Simulation summary

formula  symmetry  method  theoretical bandgap [eV]
MgLiF3  #161  HSE06  10.13
CoSrPoO5  #15  HSE06  0.91
AuAg2F6  #15  r2SCAN  0.00
Ca2Ba13  #2  r2SCAN  0.00
TaIrBa2O6  #225  HSE06  3.26
TiCu3Ba4O9  #223  r2SCAN  0.71
CoCaSrN2  #12  HSE06  1.85
AlIn2F9  #150  HSE06  6.99
AgInSe2O6  #62  HSE06  4.70
Ag2CuPt  #25  r2SCAN  0.00
URbO3  #221  HSE06  3.74
AgEuCeTe2Se  #63  HSE06  1.33